Computed values

formula & symmetry & case & theory & remark & result & observed \\
\hline
yttrium silver selenide YAgSe2 & P-3m1, no. 164 & - & DFT-LDA & - & lowest zone-center optical phonon frequency (negative if imaginary) 57.93 cm^-1 & - \\
calcium beryllium phosphide CaBe2P2 & P-3m1, no. 164 & - & HSE06 hybrid DFT & - & computed E_g^dir 2.196 eV & - \\
intermetallic CoNi3 & R-3m, no. 166 & +0.8% biaxial strain in the (0001) plane & r2SCAN meta-GGA & - & DOS near E_F (about ±0.2 eV) 1.091 states/eV per atom; average band velocity magnitude at E_F 3.375 10⁵ m/s; spin polarization ratio near the Fermi energy -74.35 %; maximum local spin moment 1.948 Bohr magnetons; strain energy per atom 2.194 meV per atom; average of the two in-plane principal stresses (tension taken as positive) 3.834 GPa & unstrained CoNi3 (Fm-3m): ordered moment 1.9 μB (for Co, neutron diffraction) \\
Sr2PtO4 & Cmmm & - & SG4 & - & computed electronic band gap 0.9 eV & - \\
cesium rubidium lithium telluride CsRbLi2Te2 & P4mm, no. 99 & - & SG4 & without LO-TO splitting & highest phonon wavenumber at q = 0 (without LO–TO splitting) 319 cm^-1 & - \\
Nb4GaC2P & P-6m2, no. 187 & - & optB88-vdW & - & DOS near E_F (about ±0.2 eV) 0.386 states/eV per atom & - \\
titanium platinum nitride Ti2PtN & R-3m, no. 166 & on the lattice of Ti2RhN & r2SCAN meta-GGA & - & DOS near E_F (about ±0.2 eV) 0.519 states/eV per atom; average band velocity magnitude at E_F 3.788 10⁵ m/s; Drude ħω_p (rms average over x, y and z) 4.481 eV; ω_p (basal plane) 5.254 eV; orientation-averaged ρλ product 11.60 10⁻¹⁶ Ω m²; basal-plane resistivity scaling figure of merit (ρ_0λ) 8.394 10⁻¹⁶ Ω m² & - \\
vanadium rhodium antimonide VRhSb & F-43m, no. 216 & at 7.5 GPa & HSE06 hybrid DFT & doubtful: the cells may be in different spin or electronic states, so their differences needn't come from the stated change & lowest zone-center optical phonon frequency (negative if imaginary) 169.9 cm^-1 & - \\